DFT results

When the second intermediate in the aqueous cleavage of the Si-O bond of SiF3-OAl(OH)2(H2O) (a cluster model of a silicate of Al) by water (3 further explicit waters, in pure water, associative path; at this point: adduct) is calculated with ωB97M-V/SMD//B3LYP-D4, the Si-O Wiberg bond order (bond to the leaving group) is 0.47, the intrinsic atomic orbital charge on the central Si is 2.03 e and the intrinsic atomic orbital charge on the leaving O is -0.88 e.

When the first intermediate in the aqueous cleavage of the Si-O bond of SiF3-OTi(OH)3 (a cluster model of a silicate of Ti) by HF with H3O⁺ (3 further explicit waters, etchant at 1 mol/L, its parts already together, associative path; at this point: adduct) is calculated with ωB97M-V/SMD//B3LYP-D4, the Si-O Wiberg bond order (bond to the leaving group) is 0.66, the intrinsic atomic orbital charge on the central Si is 2.05 e and the intrinsic atomic orbital charge on the leaving O is -0.78 e.

We ran ωB97M-V/SMD//B3LYP-D4 on the seventh transition state in the aqueous cleavage of the Si-O bond of Si(NH2)2(OH)-OSiH3 (a cluster model of silicon oxynitride) by H3PO4 with H3O⁺ (3 further explicit waters, etchant at 1 mol/L, its parts already together, associative path; at this point: H transfer) and found that its Si-O Wiberg bond order (bond to the leaving group) is 0.47, its intrinsic atomic orbital charge on the central Si is 1.80 e and its intrinsic atomic orbital charge on the leaving O is -0.91 e.

We ran ωB97M-V/SMD//B3LYP-D4 on the second transition state for breaking the Si-O bond between Si(CH3)(OH)2 and OSiH3 by HF2⁻ ion in water, in a cluster model of a low-k organosilicate (2 further explicit waters, etchant at 1 mol/L, associative path; at this point: Si-O breaks and H transfer) and found that its Si-O Wiberg bond order (bond to the leaving group) is 0.35, its intrinsic atomic orbital charge on the central Si is 1.82 e and its intrinsic atomic orbital charge on the leaving O is -0.92 e.

When the second transition state in the aqueous cleavage of the Si-O bond of SiF3-OGa(OH)2(H2O) (a cluster model of a silicate of Ga) by acid hydrolysis with H3O⁺ (3 further explicit waters, etchant at 1 mol/L, associative path; at this point: H transfer) is calculated with ωB97M-V/SMD//B3LYP-D4, the Si-O Wiberg bond order (bond to the leaving group) is 0.81, the intrinsic atomic orbital charge on the central Si is 2.00 e and the intrinsic atomic orbital charge on the leaving O is -1.04 e.

When the first intermediate in the aqueous cleavage of the Si-O bond of Si(OH)3-OSi(CH3)3 (a cluster model of a silylated oxide or low-k film) by water (helped by H3PO4) (3 further explicit waters, etchant at 1 mol/L, associative path; at this point: adduct) is calculated with ωB97M-V/SMD//B3LYP-D4, the Si-O Wiberg bond order (bond to the leaving group) is 0.66, the intrinsic atomic orbital charge on the central Si is 1.87 e and the intrinsic atomic orbital charge on the leaving O is -0.98 e.

When the third intermediate in the aqueous cleavage of the Si-O bond of Si(OSi(OH)3)F2-OSi(OH)3 (a cluster model of SiO2) by acid hydrolysis with H3O⁺ (3 further explicit waters, etchant at 1 mol/L, associative path; at this point: adduct) is calculated with ωB97M-V/SMD//B3LYP-D4, the Si-O Wiberg bond order (bond to the leaving group) is 0.33, the intrinsic atomic orbital charge on the central Si is 2.01 e and the intrinsic atomic orbital charge on the leaving O is -0.85 e.

When the first transition state for cleavage of the Si–O bond in the SiO2 cluster model Si(OH)2F-OSi(OH)3 by HF2⁻ in aqueous solution (6 further explicit waters, etchant at 1 mol/L, associative path; at this point: Si-F forms and H transfer) is calculated with ωB97M-V/SMD//B3LYP-D4, the Si-O Wiberg bond order (bond to the leaving group) is 0.69, the intrinsic atomic orbital charge on the central Si is 1.96 e, the intrinsic atomic orbital charge on the leaving O is -1.02 e and the Si-F Wiberg bond order (forming bond) is 0.20.

We ran ωB97M-V/SMD//B3LYP-D4 on the first transition state in the aqueous cleavage of the Si-O bond of Si(OH)3-OTi(OH)3 (a cluster model of a silicate of Ti) by OH⁻ (3 further explicit waters, etchant at 1 mol/L, associative path; at this point: Si-O forms and H transfer) and found that its Si-O Wiberg bond order (bond to the leaving group) is 0.69, its intrinsic atomic orbital charge on the central Si is 1.87 e, its intrinsic atomic orbital charge on the leaving O is -0.89 e and its Si-O Wiberg bond order (forming bond) is 0.40.

When the first transition state in the aqueous cleavage of the Si-O bond of Si(OH)3-OH by H3PO4 (no further explicit waters, etchant at 1 mol/L, associative path; at this point: Si-O forms and H transfer) is calculated with ωB97M-V/SMD//B3LYP-D4, the Si-O Wiberg bond order (bond to the leaving group) is 0.65, the intrinsic atomic orbital charge on the central Si is 1.91 e, the intrinsic atomic orbital charge on the leaving O is -0.95 e and the Si-O Wiberg bond order (forming bond) is 0.39.